First-principles data

* gallium nitride, Mn_{Ga}-Ge_{Ga}, charge 0, spin 5/2, about C1 symmetry, nucleus: Ga with 4 N at 1.89 to 2.01 Å, 3.18 Å from the atom with the most spin: PBEsol on HSE06 geometries ⁶⁹Ga quadrupole coupling constant 18.3 MHz, N↑ − N↓ in the atom's Voronoi cell 0.016 electrons